We ran DFT-r2SCAN on CoIr$_{2}$ (space group No. 8) and found that its incompressibility is 308 GPa. When PuAl$_{2}$Si$_{2}$ (space group No. 74) is calculated with DFT-r2SCAN, the plutonium 6d occupation number per atom is 3.0, the centre of gravity of the occupied Pu 6d states with respect to the Fermi energy is -3.66 eV, the plutonium 5f occupation number per atom is 5.6, the centre of gravity of the occupied Pu 5f states with respect to the Fermi energy is -0.70 eV, the aluminum 3p occupation number per atom is 1.8 and the centre of gravity of the occupied Al 3p states with respect to the Fermi energy is -3.85 eV. We ran DFT-r2SCAN on Ba2C (space group P4/mmm) and found that its ε$_{1}$ at 633 nm is -2.2 and its Im(ε) at 633 nm is 5.0. When NiRhP (space group No. 189) is calculated with DFT-r2SCAN, the optical reflectivity R at 450 nm is 45 %, the optical reflectivity R at 550 nm is 51 %, the optical reflectivity R at 633 nm is 56 % and the optical reflectivity R at 650 nm is 57 %.